Computed values

r²SCAN+rVV10 run on CuEu₂Te₄ (P4̄m2) finished: magnitude of the Eu spin magnetic moment with spin-orbit coupling = 6.75 μ_B, total ms (with SOC) = 13.51 μB per formula unit
r²SCAN run on PaLi₂GeSe₄ (P2/m) finished: magnitude of the Pa spin magnetic moment with spin-orbit coupling = 0.76 μ_B, total ms (with SOC) = 0.95 μB per formula unit
r²SCAN run on Na3Y2US6 (C2/m) finished: magnitude of the U spin magnetic moment with spin-orbit coupling = 2.42 μ_B
r²SCAN run on FePd6Bi (Fm-3m) finished: magnitude of the Fe spin magnetic moment with spin-orbit coupling = 3.59 μ_B